amorphous SiOCN (hydrogen content 11 at.%, cell composition Si40O40N18C10H14), reaction Si-C + HF → Si-F + H-C of one molecule with one Si-C bond, at one 1.98 Å bond picked for a low transition state, with the attacked Si bonded to 2 O, 1 N and 1 C, and the leaving C to 2 H and 2 Si at angles of 97°, 109° and 140° to the bond; r2SCAN+rVV10 (remark: this method missed its lab check on reaction energies; the glass is a bond-switching model); free energy of reaction (each gas at 1 bar, 25 °C): -2.94 eV; free energy of reaction (each gas at 1 bar, 400 °C): -2.40 eV; free energy of reaction (each gas at 1 bar, 900 °C): -1.69 eV
amorphous InGaZnO4, reaction Ga-O + H2 → Ga-H + H-O of one molecule with one Ga-O bond, at one 1.86 Å bond picked as typical, with the attacked Ga bonded to 4 O, and the leaving O to 2 Ga, 1 Zn and 1 In at angles of 83°, 98° and 116° to the bond; r2SCAN+rVV10 (remark: this method missed its lab check on reaction energies; a learned potential made the glass; other bonds change too; the search is unsure in glasses with a metal; reducing the cations instead may be far more favourable; the attacked bond doesn't fully break); free energy of reaction (each gas at 1 bar, 25 °C): 1.13 eV; free energy of reaction (each gas at 1 bar, 400 °C): 1.62 eV; free energy of reaction (each gas at 1 bar, 900 °C): 2.28 eV
amorphous-phase As2Se3, reaction As-Se + H2O → As-OH + H-Se of one molecule with one As-Se bond, one site selected for a low-lying transition state and product, d(As–Se) = 2.4 Å, ∠As–Se–As = 86°, attacked As with 3 Se neighbors, leaving Se with 2 As; r2SCAN+rVV10 (remark: this method missed its lab check on reaction energies; a learned potential made the glass; the molecule falls apart with next to no barrier); free energy of reaction (each gas at 1 bar, 25 °C): 0.73 eV; free energy of reaction (each gas at 1 bar, 400 °C): 1.32 eV; free energy of reaction (each gas at 1 bar, 900 °C): 2.05 eV
hydrogenated amorphous silicon carbonitride (SiCN:H) with 39% H (modelled as Si36N22C28H54), reaction Si-H + H2 → Si-H + H2 of one molecule with one Si-H bond, at one 1.49 Å bond picked for a low transition state, with the attacked Si bonded to 1 H, 2 N and 1 C, and the leaving H to 1 Si; r2SCAN+rVV10 (remark: this method missed its lab check on reaction energies; the glass is a bond-switching model; an exchange, so it measures only a rearrangement of the glass); free energy of reaction (each gas at 1 bar, with the by-product removed to the gas, 25 °C): 0.00 eV; free energy of reaction (each gas at 1 bar, with the by-product removed to the gas, 400 °C): 0.00 eV; free energy of reaction (each gas at 1 bar, with the by-product removed to the gas, 900 °C): 0.00 eV
amorphous-phase Si4O5N2, reaction Si-O + H2O → Si-OH + H-O of one molecule with one Si-O bond, at one 1.67 Å bond selected for a low product energy, attacked Si coordinated by 3 O and 1 N, leaving O by 2 Si, Si–O–Si angle 91°; r2SCAN+rVV10 (remark: this method missed its lab check on reaction energies; a learned potential made the glass); free energy of reaction (each gas at 1 bar, 25 °C): -0.64 eV; free energy of reaction (each gas at 1 bar, 400 °C): -0.02 eV; free energy of reaction (each gas at 1 bar, 900 °C): 0.76 eV
ordinary-density a-SiO2 constructed with a bond-switching algorithm, reaction Si-O + H2O → Si-OH + H-O of one molecule with one Si-O bond, at one Si–O–Si linkage of 143°, 1.64 Å breaking bond selected for a low-energy final state, target Si bonded to 4 O, leaving O to 2 Si; r2SCAN+rVV10 (remark: this method missed its lab check on reaction energies; the glass is a bond-switching model); free energy of reaction (each gas at 1 bar, 25 °C): -0.41 eV; free energy of reaction (each gas at 1 bar, 400 °C): 0.19 eV; free energy of reaction (each gas at 1 bar, 900 °C): 0.95 eV
amorphous SiBCN (hydrogen content 8 at.%, cell composition Si28B24N54C8H10), reaction Si-N + H2 → Si-H + H-N of one molecule with one Si-N bond, at one 1.9 Å bond picked for a low product, with the attacked Si bonded to 3 N and 1 C, and the leaving N to 1 B and 2 Si at angles of 103° and 154° to the bond; r2SCAN+rVV10 (remark: this method missed its lab check on reaction energies; the glass is a bond-switching model; other bonds change too; this glass's gap and easiest reactions may be those of defects); free energy of reaction (each gas at 1 bar, 25 °C): -1.12 eV; free energy of reaction (each gas at 1 bar, 400 °C): -0.60 eV; free energy of reaction (each gas at 1 bar, 900 °C): 0.11 eV
borosilicate glass (BSG) with 4 B atoms per 15 Si atoms (Si30B8O72 cell), reaction Si-O + H2O → Si-OH + H-O of one molecule with one Si-O bond, for one representative 1.63 Å Si–O bond, attacked Si coordinated by 4 O, leaving O by 2 Si, Si–O–Si angle 140°; r2SCAN+rVV10 (remark: this method missed its lab check on reaction energies; the glass is a bond-switching model); free energy of reaction (each gas at 1 bar, 25 °C): 0.96 eV; free energy of reaction (each gas at 1 bar, 400 °C): 1.58 eV; free energy of reaction (each gas at 1 bar, 900 °C): 2.38 eV
amorphous-phase In2O3, reaction In-O + HF → In-F + H-O of one molecule with one In-O bond, one site picked for a low TS, d(In–O) = 2.24 Å, CN(attacked In) = 5 O, CN(leaving O) = 4 In, ∠In–O–In = 97°, 101°, 135° to the bond; r2SCAN+rVV10 (remark: this method missed its lab check on reaction energies; a learned potential made the glass; other bonds change too; the search is unsure in glasses with a metal; the molecule falls apart with no barrier); free energy of reaction (each gas at 1 bar, 25 °C): -0.24 eV; free energy of reaction (each gas at 1 bar, 400 °C): 0.36 eV; free energy of reaction (each gas at 1 bar, 900 °C): 1.13 eV
hydrogenated amorphous silicon nitride (SiN:H) with 20% H (modelled as Si44N62H26), reaction Si-N + H2S → Si-SH + H-N of one molecule with one Si-N bond, at one 1.79 Å bond picked for a low transition state, with the attacked Si bonded to 1 H and 3 N, and the leaving N to 1 H and 2 Si at angles of 119° and 126° to the bond; r2SCAN+rVV10 (remark: this method missed its lab check on reaction energies; the glass is a bond-switching model; includes a lasting rearrangement of the glass); free energy of reaction (each gas at 1 bar, 25 °C): 0.21 eV; free energy of reaction (each gas at 1 bar, 400 °C): 0.83 eV; free energy of reaction (each gas at 1 bar, 900 °C): 1.62 eV
amorphous Si44O66 cell representing SiOₓ at x = 1.5, reaction Si-Si + H2O → Si-OH + H-Si of one molecule with one Si-Si bond, cleaving one typical 2.31 Å bond, attacked Si center with 1 O and 3 Si ligands, leaving Si with 3 O and 1 Si, angles to the bond at the leaving atom 105°, 111° and 116°; r2SCAN+rVV10 (remark: this method missed its lab check on reaction energies; the glass is a bond-switching model); free energy of reaction (each gas at 1 bar, 25 °C): 0.18 eV; free energy of reaction (each gas at 1 bar, 400 °C): 0.83 eV; free energy of reaction (each gas at 1 bar, 900 °C): 1.67 eV
amorphous-phase HfAl2O5, reaction Al-O + HF → Al-F + H-O of one molecule with one Al-O bond, breaking one 1.85 Å bond, chosen for its low saddle-point energy, between an attacked Al with 5 O ligands and a leaving O linking 3 Al at 95° and 125° to the bond; r2SCAN+rVV10 (remark: this method missed its lab check on reaction energies; a learned potential made the glass; other bonds change too; the search is unsure in glasses with a metal; the molecule falls apart with no barrier; the attacked bond doesn't fully break); free energy of reaction (each gas at 1 bar, 25 °C): -0.32 eV; free energy of reaction (each gas at 1 bar, 400 °C): 0.27 eV; free energy of reaction (each gas at 1 bar, 900 °C): 1.02 eV